Simulation summary

| compound | symmetry | case | method | remark | result |
|---|---|---|---|---|---|
| cubic SnPdSe(201) surface | P2_13, no. 198 | - | r2SCAN+rVV10 | - | workfunction 4.54 eV |
| trigonal Cu3CsS2 | P-3m1, no. 164 | - | r2SCAN meta-GGA | - | V/N 27.3 Å^3/atom |
| tetragonal Mn2USi2 | I4/mmm, no. 139 | - | r2SCAN meta-GGA | - | computed energy band gap 0.00 eV |
| rhombohedral Zr2MnMgO6(10-11) surface | R3, no. 146 | - | r2SCAN+U | with the NH3 split | adsorption energy for NH3 bound to a cationic metal or metalloid centre -1.46 eV |
| tetragonal GaNi4Fe3 | I4/mmm, no. 139 | - | r2SCAN meta-GGA | - | site magnetic moment (max.) 3.04 μ_B; magnetization 1.41 T; absolute value of the spin polarization at EF 45 %; energy by which FM order is favored over the best competing order 80 meV per magnetic atom |
| tetragonal AlCu3Ca2Ge4(112) surface | P-4m2, no. 115 | - | RPBE | on (112), next to Al, Ca, Cu and Ge | DFT-RPBE N2 dissociation barrier starting from the gas-phase molecule 2.41 eV; RPBE energy of N2 fragments coadsorbed on neighboring sites 0.43 eV |
| chalcopyrite AlAgS2 | - | - | r2SCAN+rVV10, without spin-orbit coupling, at 300 K | - | DOS effective mass of electrons mde 0.24 m_e; m*_DOS,h 6.36 m_e |
| monoclinic MnCuTe4 | P2_1/c, no. 14 | double counting: fixed, kelvin: 600 | r2SCAN+DMFT at 600 K with a fixed double counting | - | minimum of the magnetic-ion character at the VBM and at the CBM (DMFT, 0 if gapless or if the gap is set by a wide band) 0.00 % |
| monoclinic BiAlB2O6 | C2, no. 5 | - | HSE06 hybrid DFT | - | computed energy band gap 5.58 eV |
| hexagonal TlHf4C3 | P6_3/mmc, no. 194 | - | r2SCAN meta-GGA | - | magnetic moment per atom 0.00 μB per atom |
| ZnMnTi2O6 | R3 | - | HSE06 hybrid DFT | - | computed energy band gap 3.58 eV |
| orthorhombic CuHfSi(210) surface | Pnma, no. 62 | - | r2SCAN meta-GGA | on (210), N next to Hf, H to Hf and Si | NH3 dissociation barrier relative to the adsorbed molecule at the r2SCAN level 1.16 eV; EFS(NH3 dissociation, adjacent fragments, r²SCAN) -0.99 eV; r2SCAN saddle-point energy for NH3 dissociation -0.313 eV |
| YZr2P3 | Immm | - | r2SCAN meta-GGA | - | V/N 19.7 Å^3/atom |
| monoclinic ZnCu2SiSe3S | Cm, no. 8 | - | r2SCAN meta-GGA | - | V/N 20.3 Å^3/atom |
| hexagonal NbScN2(10-13) surface | P6_3/mmc, no. 194 | - | r2SCAN meta-GGA | - | workfunction 2.93 eV |
| Zr5ZnSn3 | P63/mcm | - | r2SCAN meta-GGA | - | B0 115 GPa |
| rhombohedral InSmS3 | R3c, no. 161 | - | HSE06 hybrid DFT | 4f levels left out | computed smallest direct band-gap energy Eg,dir 2.61 eV; computed band gap in the presence of spin-orbit coupling 2.55 eV |
| MnAl3 | I4/mmm | (111) surface | r2SCAN meta-GGA | - | γ_surf 1.12 J/m^2 |
| Pd8Ga2Te | P4/mmm | (001) surface | r2SCAN meta-GGA | - | γ_surf 1.07 J/m^2 |
| orthorhombic NbCa2O4Br | Pbcm, no. 57 | - | r2SCAN meta-GGA | - | high-frequency dielectric constant ε∞ (r2SCAN) 3.50 |
| hexagonal ordered Hf0.5Zr0.5(10-13) surface | P-6m2, no. 187 | - | DFT-LDA | - | γ_surf 2.06 J/m^2 |
| monoclinic ZnMg2S3 | Cc, no. 9 | - | r2SCAN+rVV10 | - | donor level depth EC − ED (hydrogenic model) 82.2 meV; aB* of a hydrogen-like donor 12.73 Å; total (electronic + ionic) dielectric constant ε0 for screening of a point charge 6.9 |
| CdIn2GeN4 | Pmn21 | (010) surface | r2SCAN meta-GGA | - | γ_surf 1.44 J/m^2 |
| orthorhombic ZnPtCa | Imma, no. 74 | - | r2SCAN+rVV10 | - | ΔHf -0.78 eV per atom |